Q: What does r2SCAN+rVV10 give for Ni2DySi2 [I4/mmm, tetragonal] (partner: Cu(001))?
A: The Wad on Cu(001) (r²SCAN+rVV10) is 3.28 J/m^2, the wetting ratio with the copper (001) surface calculated using r2SCAN with the rVV10 van der Waals correction is 0.80 and the γ_int with Cu(001) (r²SCAN+rVV10) is 0.85 J/m^2.

Q: What does r2SCAN meta-GGA give for Be3Ta2Ge [P6_3/mmc, hexagonal]?
A: The bulk modulus is 189 GPa.

Q: What does r2SCAN+rVV10 give for a MgO(100) [Fm-3m]/BaSe(100) [Fm-3m] junction?
A: The separation work is 0.428 J/m^2, the shortest interatomic distance across the interface is 2.90 Å and the interface dipole is -0.0825 eV.

Q: What does DFT-LDA give for PaNi2OsBe2 [Cmmm] (species: Mg, start: crystal)?
A: The energy released on reaction with solid magnesium is 0.00 eV per Mg atom and the first-stage gravimetric Mg uptake capacity is 0.0 %.